First-principles data

Crystal & Space group & Case & Functional & Remark & Result \\
\hline
pair of neutral Ru and Re atoms in vacuum & - & lowest-energy electronic solution found, classical scattering integral over the repulsive part of the pair potential, energy as ECM & scalar-relativistic ωB97M-V & not checked against measurements & momentum-transfer cross section at 100 eV 4.72 Å²; momentum-transfer cross section at 300 eV 3.25 Å²; momentum-transfer cross section at 1000 eV 1.96 Å²; momentum-transfer cross section at 3000 eV 1.11 Å² \\
4H-SiC(000-1) with bilayer steps and an adsorbed H layer & - & reaction H* + H* → H2(g) (recombinative desorption) at an atom of a step's edge and a top atom bonded to it (Si-H and C-H), surface supercell of 2.62 nm² & r2SCAN+rVV10 & - & ZPVE correction to the activation barrier -0.15 eV; zero-point vibrational energy (ZPVE) correction to the reaction energy for forming the separated products -0.26 eV \\
(101)-oriented α-cristobalite SiO2 with a single-silanol surface concentration of 4.9 × 10¹⁴ cm⁻² & - & N atom (in C10H24N3W; bonded to C and W; one of 2 alike) of the adsorbed product of the step O-H* + W(NtBu)2(NMe2)2 → O-W(NtBu)2(NMe2)* + HNMe2, surface concentration Γ = 0.61 nm⁻² & r2SCAN ΔSCF on r2SCAN+rVV10 geometries & its lab check passed, but had no case like this; the product may have lower forms & N 1s XPS binding energy referred to the vacuum level of the surface before adsorption and calibrated to a single measured peak 402.66 eV \\
CH2NH2 adsorbed on Rh(111) & - & - & r2SCAN+rVV10//rev-vdW-DF2 & the same calculation in rev-vdW-DF2 missed its lab check; the slab's lower magnetic state isn't used & formation energy taking CH4(g), NH3(g) and H2(g) as reference states 0.10 eV \\
atomic H adsorbed on GaN(10-10), with one F on each top Ga and one H on each top N & - & coverage 1.01 per nm² & r2SCAN+rVV10 & a self-trapped state could be lower; the gap nearly closes, so it's sensitive to the cell and method & adsorbate charge state from Bader charge analysis (net charge, electron gain negative) 0.73 e; change in vacuum level on adsorption -1.29 eV; adsorbate magnetic moment, Hirshfeld spin analysis, magnitude 0.00 μ_B \\
amorphous gallium-zinc oxide (1:2 Ga:Zn) & - & Zn atom (bonded to 4 O; to 5 O without the defect; 3.80 Å from the defect) at an O vacancy (charge +2; the missing O was bonded to 2 Ga and 2 Zn; nearest metals Zn at 1.6 Å, Zn at 2.1 Å, Ga at 2.4 Å, Ga at 2.9 Å and Zn at 3.1 Å) & LAK on r2SCAN geometries & such values missed their lab check; a learned potential made the glass; includes a lasting rearrangement of the glass & electric quadrupole interaction constant C_Q(⁶⁷Zn) -23.5 MHz \\
film of HfO2 on SiO2-covered Si(001) & - & Si dangling bond (backed by two Si and one O) with added CH3 (charge 0; 0.2 Å into the amorphous SiO2 from the Si/SiO2 interface at the channel's upper face; nearest its centre are C at 0.2 Å, H at 1.1 Å and H at 1.2 Å) in a stack & PBEsol on HSE06 geometries & atoms' shifts narrowly missed their lab check; one small model of the interface & initial-state O 1s binding energy shift due to the defect, for a single atom 3.4 Å from the defect centre 0.08 eV; initial-state Si 2p binding energy shift due to the defect, for a single atom 3.5 Å from the defect centre 0.03 eV; defect-induced Si 2p BE shift without final-state effects (mean of 3 atoms 3.6 Å from the defect center) 0.03 eV; defect-induced Si 2p core-level binding energy shift (initial-state approximation, single atom at 3.7 Å from the defect centre, lower-valued of 2 groups there) -0.01 eV; change in Si 2p binding energy on introducing the defect (initial-state model, single atom, higher in value of 2 kinds of site 3.7 Å from the defect centre) 0.06 eV; defect-induced Si 2p BE shift without final-state effects (mean of 2 atoms 3.8 Å from the defect center) 0.02 eV \\
InGaZnO4 in the R3m structure with 11.1% Ti occupancy of the Ga positions (dopant density 1.4×10²¹ cm⁻³) & - & host crystal with unmixed Ga and Zn layers at its undoped r2SCAN lattice constants, regularly spaced neutral dopants, without spin-orbit effects & LAK on r2SCAN geometries & not checked against measurements; one dopant per cell can't show mixed charge states & free electrons per dopant 1 \\
pair of neutral Cr and Co atoms in vacuum & - & lowest state found, E(AB) − E(A) − E(B) & scalar-relativistic Hartree-Fock & not checked against measurements & interaction energy at a separation of 0.5 Å 1095.6 eV; interaction energy at a separation of 0.6 Å 555.1 eV; interaction energy at a separation of 0.7 Å 302.0 eV; interaction energy at a separation of 0.8 Å 175.8 eV; interaction energy at a separation of 0.9 Å 106.2 eV; interaction energy at a separation of 1 Å 65.80 eV \\
Na2CdPb & F-43m, No. 216 & - & r2SCAN + Boltzmann transport with electron-phonon scattering & this method missed its lab check & resistivity due to electron-phonon scattering at 295 K 22.0 uOhm cm; carrier mean free path of the electrons at 295 K, as the ρλ product over the electron-phonon resistivity 29.5 nm \\
gaseous SiF3(NEtMe) & - & name: (ethylmethylamino)trifluorosilane & CCSD(T)//ωB97X-D3(BJ) & not checked against measurements & ionisation energy (vertical) 9.51 eV; adiabatic ionization potential 8.88 eV \\
gaseous CoO2 & - & name: cobalt dioxide & r2SCAN-D4//ωB97X-D3(BJ) & the doublet is spin-contaminated, so the true gap may differ much; a ground state's spin is unsure & ΔEel(quartet → doublet) 0.45 eV \\
an extra Sb atom in fluorosilicate glass (SiOF) with 7% F & - & Fermi level at mid-gap & PBEsol on r2SCAN geometries & not checked against measurements; the glass is a bond-switching model & most stable charge state 0.00 e \\
amorphous InGaZnO4 cooled from the melt at 270 K/ps & - & O atom (bonded to 1 In and 2 Zn; 3.46 Å from the defect) at an O vacancy (charge 0; the missing O was bonded to 1 In, 1 Ga and 2 Zn; nearest metals Ga at 1.7 Å, In at 1.8 Å, Zn at 2.5 Å, Zn at 2.6 Å and Ga at 3.4 Å) & LAK on r2SCAN geometries & such values missed their lab check; a learned potential made the glass & ¹⁷O NMR quadrupolar coupling parameter C_Q 4.24 MHz \\
amorphous hydrogenated carbon (a-C:H) containing 36 at.% hydrogen (C96H54 model) & - & one NH3 molecule, most favorable site in one cell, center to nearest glass atom 2.12 Å before insertion, shortest contact after insertion 2.11 Å for H–C & rev-vdW-DF2 on r2SCAN+rVV10 geometries & not checked against measurements; the glass is a bond-switching model; for the intact gas, which may also react with the glass & solution energy (relative to the free gas, negative if bound) -0.02 eV \\
the gas-phase ion-pair formation e⁻ + SiHCl2I → SiHCl2⁺ + I⁻ + e⁻ & - & - & B2GP-PLYP-D3(BJ)//ωB97X-D3(BJ) & not checked against measurements & Eth (thermochemical, 0 K) 7.97 eV \\
perovskite SrTiO3 & - & stress-free, space group Cc, pseudocubic axes a ≤ b ≤ c & PBEsol on r2SCAN+rVV10 geometries & this method missed its lab check; its symmetry isn't settled & ε∞ along a 6.24; optical dielectric constant along the b axis 6.26; ε∞ along c 6.26 \\
gaseous NbF5(CO) & - & name: carbonylpentafluoroniobium & binary-encounter-Bethe (BEB) theory on Hartree-Fock orbitals with an ωB97M-V threshold & not checked against measurements; its ionization threshold is unsure; Hartree-Fock's electronic state may differ from DFT's & electron-impact ionization rate constant (Maxwellian EEDF, Te = 2 eV) 1e-17 m³/s; electron-impact ionization rate constant (Maxwellian EEDF, Te = 3 eV) 2.3e-16 m³/s; electron-impact ionization rate constant (Maxwellian EEDF, Te = 5 eV) 3.4e-15 m³/s; electron-impact ionization rate constant (Maxwellian EEDF, Te = 10 eV) 3.4e-14 m³/s \\
Si(100)-(2×1) with one Si–OH and one Si–H per dimer and all Si–OH sites along the same edge of the row & - & reaction Mo(CO)6 → Mo(CO)5* + CO, supercell area of 1.18 nm² & HSE06-D3(BJ)//r2SCAN+rVV10 & not checked against measurements & ΔE, separated reactants → adsorbed products 0.30 eV; overall reaction energy, separated reactants to separated products 0.49 eV; energy cost of desorbing the volatile by-product 0.19 eV \\
C5H5 adsorbed on the Ni/Si-terminated NiSi(111) surface & - & A = 1.54 nm² & RPBE//rev-vdW-DF2 & not checked against measurements; a forced packing, past saturation & mean formation energy per adsorbate at 4.5 per nm², against CH4(g) and H2(g) 7.22 eV; mean formation energy per adsorbate at 5.2 per nm², against CH4(g) and H2(g) 7.61 eV \\
the gas-phase protolysis PtCl2(CO)2 + HCOOH → Pt(HCOO)Cl(CO)2 + HCl & - & - & CCSD(T)//ωB97X-D3(BJ) & the same calculation in ωB97M-V missed its lab check on activation energies; its basis overbinds saddles with such heavy atoms, so the barrier is probably too low & activation enthalpy ΔH‡ at 298 K for the singlet pathway from isolated reactants 37.2 kJ/mol \\
amorphous indium-zinc oxide (1:3 In:Zn) & - & Zn atom (bonded to 4 O; 3.19 Å from the defect) at an O vacancy holding one H (charge +1; as H on metal; the missing O was bonded to 1 In and 3 Zn; nearest metals Zn at 2.0 Å, Zn at 2.0 Å, In at 2.4 Å, Zn at 2.4 Å and Zn at 3.2 Å) & r²SCAN & not checked against measurements; a learned potential made the glass; without the cell's charged background, about 0.2 eV higher per unit of positive charge; with the core hole its sign may differ & Zn 1s XPS binding energy shift (initial-state approximation) referenced to the mean of all Zn sites in the defect-free film 0.46 eV; initial-state zinc 1s core-electron binding energy minus that of the same atom without the defect 0.05 eV \\
gas-phase reaction Sc(Me-amd)3 → Sc(Me-amd)2 + Me-amd & - & Me-amd: N,N'-dimethylacetamidinate & a collision-limit estimate on r2SCAN-D4//PBE0-D3(BJ) with Lindemann falloff & not checked against measurements & log₁₀ kub (s⁻¹), upper bound at T = 300 °C and p(N2) = 100 Pa -19.7 \\
RuSi & Pm-3m, No. 221 & 0.2 at.% Ru-rich & RPBE + dilute-defect thermodynamics & the same calculation in r2SCAN missed its lab check on diffusion in compounds & apparent activation energy for diffusion by the Ru vacancy mechanism at 300 °C, including vacancy formation and migration 4.97 eV; apparent activation energy for diffusion by the Si vacancy mechanism at 300 °C, including vacancy formation and migration 1.77 eV; total effective activation energy Q for diffusion by the Ru antisite/vacancy defect pair at 300 °C, sum of formation and migration terms 4.45 eV; Q2V,eff at 300 °C (E_f,2V + Em,2V) 3.72 eV \\
ScOs2 & P6_3/mmc, No. 194 & - & LAK & not checked against measurements & spin-summed Fermi surface area 28.0 Å⁻²; average carrier speed at the Fermi level 3.71 ×10⁵ m/s; g(EF), electronic density of states per atom at the Fermi level 0.871 states/(eV atom) \\
tetragonal (P42/nmc) Hf0.5Zr0.5O2:Ga with Ga at a cation-site fraction of 12.5% and compensating V_O at an O-site fraction of 3.12% & - & polar-phase (001) in-plane lattice, ε∥ = 0%, this phase in its lowest-energy epitaxial orientation, single quasirandom Hf14Zr14Ga4O62 supercell & r2SCAN+rVV10 & the tetragonal cell is distorted, and is tetragonal only on average & effective coordination number (ECN) of O 3.1; average bond length of O 2.103 Å \\
F⁻-induced scission of the Hf–O bond of HfF3-OSi(OH)3 (a model cluster for Hf silicate) in water & - & 3 additional explicit waters, etchant concentration 1 mol/L, via initial coordination of the entering group to the metal & r2SCAN-D4/SMD//B3LYP-D4 & this method missed its lab check; no saddle was found, so a constrained structure stands in for it; includes the metal's uptake of water; the metal may hold too few waters; forms with a further bridge, which can be much lower, were left out & Gibbs energy ΔG of the Hf–O bond-breaking transition state TS3 at 25 °C referenced to infinitely separated reactants -69.4 kJ/mol \\
CH2F2 on Ir(211) & - & - & rev-vdW-DF2 & - & vibrational zero-point energy change accompanying adsorption 0.02 eV; sum of net atomic Bader charges over the adsorbate -0.04 e; ΔΦ upon adsorption (1 adsorbate per 1.09 nm²) -0.28 eV; ω_max of the adsorbate (harmonic) 3025 1/cm \\
anatase TiO2:Ga,Sb (2 Ga and 2 Sb at Ti sites, 8-formula-unit cell) & - & lowest-energy configuration found, zero stress & r2SCAN+rVV10 & this method missed its lab check; these methods wrongly put other TiO2 phases below rutile & energy with the rutile phase taken as zero 178.8 meV per formula unit \\
pristine Cu(100) & - & ordered monolayer of the phosphonic acid C4H11O3P (R-PO(OH)2 → RPO3* + H2, R = butyl), molecular coverage 5.26 nm⁻², 2 per periodic cell & rev-vdW-DF2 & - & N_gauche in the tails 0 per cell; mean number of adsorbate–substrate bonds 4.5 per molecule; avg. bond length, adsorbate O to substrate Cu 2.02 Å \\
the third transition state in the aqueous cleavage of the Si-O bond of Si(NH2)(OH)2-OSiH3 (a cluster model of silicon oxynitride) by HF & - & 3 further explicit waters, etchant at 1 mol/L, associative path; at this point: 3 H transfers & B3LYP-D4/C-PCM & - & length of the Si–O bond to the leaving group 1.807 Å; absolute value of the imaginary frequency 623 1/cm \\
β′-AgZn & Pm-3m, No. 221 & - & r2SCAN + Boltzmann transport with electron-phonon scattering & this method missed its lab check on Hall coefficients for a constant mean free path; the functionals disagree on the Hall coefficient's sign & low-field Hall coefficient R0 at T = 295 K 0.057 ×10⁻¹⁰ m³/C; μ_Hall (T = 295 K, e-ph scattering only) 1.1 cm²/Vs \\